| Compound | Space group | System | Method | Remark | Result |
|---|---|---|---|---|---|
| Sn₃NbS₈ | P2/m | two-dimensional crystal, 2-layer | LDA | doubtful: the cells may differ in a second way, such as a distortion that only some of them made, so their differences needn't come from the stated change | density of states within about 0.2 eV of the Fermi energy 0.174 states/eV per atom |
| BaCu6As2 | P4/mmm | - | vdW-DF2 | - | density of states within about 0.4 eV of the Fermi energy 0.282 states/eV per atom |
| Co6PdPtNi | Cm | - | EAM (force field) | - | VRH shear modulus G 56.34 GPa; VRH-averaged elastic modulus E 153.5 GPa; highest Γ-point phonon frequency of the simulation cell 274.4 1/cm; enthalpy of mixing ΔH_mix from the C2/m end members Co₆Pt₂Ni and Co₆Pd₂Ni 6.005 meV/atom; Poisson's ratio (Voigt–Reuss–Hill average) 0.362; longitudinal sound speed in the polycrystalline material 4.860 km/s |
| Ti₂CaO₄ | Cmcm | Na atom occupying a Ti lattice site, substitution level 1/12 | PBEsol+DMFT | - | largest screened d-shell local moment in the paramagnetic phase 0.558 Bohr magnetons; largest instantaneous d-shell magnetic moment 1.389 Bohr magnetons |
| NiRh₃(111) surface | Pm3̄m | 10.7 Å slab | GGA-PBEsol | - | magnetization M 0.5 μ_B/atom |
| Zn₅AuCa₆ | Cmmm | - | r²SCAN | - | calculated E_g 0.0 eV |
| BiSbSTe2 | P1 | neutral Sb vacancy (3-fold site), 30-atom cell, from the pure elements | rev-vdW-DF2 | - | ΔE_f 1.7 eV |
| Zr4SeS3 | C2 | - | r²SCAN | - | enthalpy of mixing ΔH_mix from the I41md end members ZrS and ZrSe 16.20 meV/atom |